DFT results

- Cr2O5Pb (P21/m, no. 11): r²SCAN (remark: not the ground state; without LO-TO splitting) highest optical phonon frequency at Γ 861 1/cm